Computed values

Task: estimate the GFN1-xTB (tight binding) result for Chevrel-phase Mo6LiSe8.
Answer: computed electronic band gap 0.00 eV
When it is measured, the band gap is 0 eV (a metal, no gap).

Q: What does WC give for lithium scandium cobalt hydride (LiScCoH5) (P4/nmm) (+3% equibiaxial strain in (001), other strain components zero) (remark: doubtful: the gap is so narrow that the bands may be crossed or inverted)?
A: The computed electronic band gap is 0.10 eV.

Task: estimate the GW (G0W0 from PBEsol) result for AgNCO (R3m).
Answer: computed electronic band gap 3.50 eV

Task: estimate the PBEsol result for Ge2Si3C3Sn2 (R3m) (+2% equibiaxial strain in (0001), other strain components zero).
Answer: computed electronic band gap 0.00 eV

Task: estimate the HSE03 result for SbInNi2O6 (R3) (ε_biax = +2% in the (0001) plane).
Answer: computed electronic band gap 2.25 eV

Task: estimate the PBE+SOC result for hafnium tantalum carbide (HfTaC2) (R-3m).
Answer: computed electronic band gap 0.00 eV

Task: estimate the r²SCAN result for ordered W0.5Mo0.5N (P3m1) (ε_biax = -4.5% in the (0001) plane).
Answer: computed electronic band gap 0.00 eV

Q: What does LDA give for BaCaFeH6 (F-43m)?
A: The computed electronic band gap is 1.08 eV.

Q: What does r²SCAN+D4 give for Al3GaP4 (P-43m) (+1.6% biaxial strain in the (111) plane)?
A: The computed electronic band gap is 1.78 eV.

Q: What does GW (G0W0 from PBEsol) give for SiC (P-6m2) (uniaxially strained by -1% along [1-100])?
A: The computed electronic band gap is 2.55 eV.
Experimentally, unstrained SiC (4H) has a band gap of 3.2 eV (approximate value).

Task: estimate the HSE06 result for ordered Sc0.5Ga0.5N (Cm).
Answer: computed electronic band gap 3.28 eV

Q: What does PBE0@PBE give for Al3PAsSb (P3m1) (+1.5% [0001]/[11-20] shear strain)?
A: The computed electronic band gap is 1.74 eV.

Q: What does LDA give for galena (PbS) (uniaxially strained by -1.5% along [001])?
A: The computed electronic band gap is 0.00 eV.
Experimentally, unstrained PbS (NaCl type, Fm-3m) has a band gap of 0.42 eV (300 K, direct).

Task: estimate the revTPSS result for Zr2Si3C5 (R3m).
Answer: computed electronic band gap 1.00 eV

Task: estimate the LDA result for RuRhAl2 intermetallic (Pm).
Answer: computed electronic band gap 0.00 eV

Task: estimate the WC result for Mg2Si (Fm-3m) (remark: doubtful: the gap is so narrow that the bands may be crossed or inverted).
Answer: computed electronic band gap 0.12 eV
In the lab, Mg2Si (Fm-3m) shows a band gap of 0.77 eV (cubic).